First-principles data

the gas-phase silylation NbCl5 + SiHCl3 → Nb(SiCl3)Cl4 + HCl by ωB97M-V//ωB97X-D3(BJ) → Eckart tunneling correction factor for the highest transition state at 100 °C 1.1, Eckart tunneling correction factor for the highest transition state at 200 °C 1.1, Eckart tunneling correction factor for the highest transition state at 300 °C 1, Eckart tunneling correction factor for the highest transition state at 400 °C 1
ligand redistribution RhH(CO)4(g) + SiH2Cl2(g) → RhCl(CO)4(g) + SiH3Cl(g) by ωB97M-V//ωB97X-D3(BJ) → Eckart tunneling correction factor for the highest transition state at 100 °C 1, Eckart tunneling correction factor for the highest transition state at 200 °C 1, Eckart tunneling correction factor for the highest transition state at 300 °C 1, Eckart tunneling correction factor for the highest transition state at 400 °C 1
the gas-phase abstraction NiCl2 + H → NiCl + HCl by ωB97M-V//ωB97X-D3(BJ) → Eckart tunneling correction factor for the highest transition state at 100 °C 1, Eckart tunneling correction factor for the highest transition state at 200 °C 1, Eckart tunneling correction factor for the highest transition state at 300 °C 1, Eckart tunneling correction factor for the highest transition state at 400 °C 1
gas-phase silylation Nb((CH3)3CN)(N(CH3)2)3 + Si2H6 → Nb((CH3)3CN)(N(CH3)2)2(SiH3) + SiH3N(CH3)2 by ωB97M-V//ωB97X-D3(BJ) → Eckart tunneling correction factor for the highest transition state at 100 °C 1, Eckart tunneling correction factor for the highest transition state at 200 °C 1, Eckart tunneling correction factor for the highest transition state at 300 °C 1, Eckart tunneling correction factor for the highest transition state at 400 °C 1
formation of RhH(SiH3)Cl(PF3) from RhCl(PF3) and SiH4 by gas-phase oxidative addition by ωB97M-V//ωB97X-D3(BJ) → Eckart transmission coefficient κ at 100 °C (highest TS, triplet pathway) 1.1, Eckart transmission coefficient κ at 200 °C (highest TS, triplet pathway) 1.1, Eckart transmission coefficient κ at 300 °C (highest TS, triplet pathway) 1, Eckart transmission coefficient κ at 400 °C (highest TS, triplet pathway) 1
gas-phase reaction Ru(C2H5)Cp(CO) + B(OH)(OSiH3)2 → RuH(OB(OSiH3)2)(C2H5)Cp(CO), second reactant: a molecular model of boron's hydroxyl; surface modeled: silica by ωB97M-V//ωB97X-D3(BJ) → Eckart tunneling correction factor for the highest transition state at 100 °C 2.4, Eckart tunneling correction factor for the highest transition state at 200 °C 1.7, Eckart tunneling correction factor for the highest transition state at 300 °C 1.4, Eckart tunneling correction factor for the highest transition state at 400 °C 1.3
gas-phase reaction NH3 + cyclo[CH2SiH2CH2SiH2] → CH3SiH2CH2SiH2NH2, second reactant: a molecular model of a carbosilane ring of two Si; surface modeled: a low-k organosilicate by ωB97M-V//ωB97X-D3(BJ) → Eckart tunneling correction factor for the highest transition state at 100 °C 1.1, Eckart tunneling correction factor for the highest transition state at 200 °C 1.1, Eckart tunneling correction factor for the highest transition state at 300 °C 1, Eckart tunneling correction factor for the highest transition state at 400 °C 1
the gas-phase reaction CoCp(CO) + Si(OH)(CH3)(OSiH3)2 → CoH(OSi(CH3)(OSiH3)2)Cp(CO), second reactant: a molecular model of a silanol beside a methyl; surface modeled: a low-k organosilicate by ωB97M-V//ωB97X-D3(BJ) → Eckart transmission coefficient at 100 °C for the highest-energy transition state of the singlet path 3, Eckart transmission coefficient at 200 °C for the highest-energy transition state of the singlet path 1.9, Eckart transmission coefficient at 300 °C for the highest-energy transition state of the singlet path 1.5, Eckart transmission coefficient at 400 °C for the highest-energy transition state of the singlet path 1.4
gas-phase protolysis Ir(EtCp)(cod) + HI → Ir(cod)I + EtCpH, EtCpH: 1-ethylcyclopentadiene, cod: 1,5-cyclooctadiene by ωB97M-V//ωB97X-D3(BJ) → Eckart tunneling correction factor for the highest transition state at 100 °C 1, Eckart tunneling correction factor for the highest transition state at 200 °C 1, Eckart tunneling correction factor for the highest transition state at 300 °C 1, Eckart tunneling correction factor for the highest transition state at 400 °C 1
gas-phase reaction HN(CH3)2 + cyclo[OSiH2OSiH2OSiH2] → CH3N(CH3)SiH2OSiH2OSiH2OH, second reactant: a molecular model of a siloxane ring of three Si; surface modeled: silica by ωB97M-V//ωB97X-D3(BJ) → Eckart tunneling correction factor for the highest transition state at 100 °C 1, Eckart tunneling correction factor for the highest transition state at 200 °C 1, Eckart tunneling correction factor for the highest transition state at 300 °C 1, Eckart tunneling correction factor for the highest transition state at 400 °C 1
ligand redistribution SiCl4(g) + AlH(CH3)2(g) → SiHCl3(g) + Al(CH3)2Cl(g) by ωB97M-V//ωB97X-D3(BJ) → Eckart tunneling correction factor for the highest transition state at 100 °C 0.90, Eckart tunneling correction factor for the highest transition state at 200 °C 0.92, Eckart tunneling correction factor for the highest transition state at 300 °C 0.93, Eckart tunneling correction factor for the highest transition state at 400 °C 0.94
gas-phase ligand exchange Pt(MeCp)(CH3)3 + AlH(CH3)2 → PtH(MeCp)(CH3)2 + Al(CH3)3 by ωB97M-V//ωB97X-D3(BJ) → Eckart tunneling correction factor for the highest transition state at 100 °C 1, Eckart tunneling correction factor for the highest transition state at 200 °C 1, Eckart tunneling correction factor for the highest transition state at 300 °C 1, Eckart tunneling correction factor for the highest transition state at 400 °C 1
ligand redistribution TiF4(g) + AlH3(g) → TiHF3(g) + AlH2F(g) by ωB97M-V//ωB97X-D3(BJ) → Eckart tunneling correction factor for the highest transition state at 100 °C 1, Eckart tunneling correction factor for the highest transition state at 200 °C 1, Eckart tunneling correction factor for the highest transition state at 300 °C 1, Eckart tunneling correction factor for the highest transition state at 400 °C 1
protolytic elimination of HCl from HfCl4 + CH3OH to form Hf(CH3O)Cl3 in the gas phase by ωB97M-V//ωB97X-D3(BJ) → Eckart tunneling correction factor for the highest transition state at 100 °C 1, Eckart tunneling correction factor for the highest transition state at 200 °C 1, Eckart tunneling correction factor for the highest transition state at 300 °C 1, Eckart tunneling correction factor for the highest transition state at 400 °C 1
protonolysis reaction WCl6 + CH3CH(CH3)OH → W(CH3CH(CH3)O)Cl5 + HCl in the gas phase by ωB97M-V//ωB97X-D3(BJ) (ωB97X-V for some structures) → Eckart tunneling correction factor for the highest transition state at 100 °C 1.4, Eckart tunneling correction factor for the highest transition state at 200 °C 1.3, Eckart tunneling correction factor for the highest transition state at 300 °C 1.2, Eckart tunneling correction factor for the highest transition state at 400 °C 1.1
gas-phase reaction Ru(chd)(CO)2 + cyclo[NHSiH2NHSiH2] → RuH(cyclo[NSiH2NHSiH2])(chd)(CO)2, second reactant: a molecular model of a silazane ring of two Si; surface modeled: silicon nitride; chd: 1,3-cyclohexadiene by ωB97M-V//ωB97X-D3(BJ) → Eckart tunneling correction factor for the highest transition state at 100 °C 2.3, Eckart tunneling correction factor for the highest transition state at 200 °C 1.6, Eckart tunneling correction factor for the highest transition state at 300 °C 1.4, Eckart tunneling correction factor for the highest transition state at 400 °C 1.3